## MgHfTiO5 in Cmc2_1, (001) in-plane biaxial strain of +1.6%
r2SCAN results
directionally averaged hole effective mass (harmonic mean): 1.041 m₀
elastic strain energy: 6.772 meV/atom
mean in-plane stress σ∥ (positive = tensile): 5.709 GPa